pristine Ru(0001), ordered monolayer of the carboxylic acid C9H18O2 (R-COOH → RCOO* + ½ H2, R = octyl), areal density 3.97 nm⁻², 1-molecule supercell; BEEF-vdW on rev-vdW-DF2 geometries (remark: not checked against measurements); reaction energy per molecule relative to the uncoated surface and gas-phase molecules (negative = favorable) -1.46 eV; work function Φ of the uncoated substrate 5.23 eV